DFT results

rubidium copper niobium telluride Rb2CuNbTe4 (space group Pca21); r2SCAN; density 4.51 g/cm³; energy above competing phases 17 meV/atom; cohesive energy 3.40 eV/atom
Au5Pb intermetallic (space group P6/mmm); PBEsol; density 16.18 g/cm³; energy above competing phases 60 meV/atom; states at Fermi level 0.35 per eV per atom
magnesium zinc oxide MgZnO2 (space group I41/amd); r2SCAN; density 5.31 g/cm³; energy above competing phases 46 meV/atom; cohesive energy 4.47 eV/atom
Co7Si6O12Cl14 (space group P-3); r2SCAN+U+rVV10; density 3.01 g/cm³; energy above competing phases 27 meV/atom
aluminum silicide Al15Si4 (space group I-43d); r2SCAN; density 2.89 g/cm³; energy above competing phases 188 meV/atom; cohesive energy 3.63 eV/atom; states at Fermi level 0.31 per eV per atom
Mn5SiO12 (space group Cmmm); r2SCAN+U; density 5.08 g/cm³
Sr4Mg8In3Ga3Al2N16 (space group Cm); r2SCAN; density 4.70 g/cm³; energy above competing phases 102 meV/atom; cohesive energy 4.10 eV/atom
NbGaSi (space group Cmcm); r2SCAN; density 6.85 g/cm³; energy above competing phases -4 meV/atom; cohesive energy 5.13 eV/atom; states at Fermi level 0.22 per eV per atom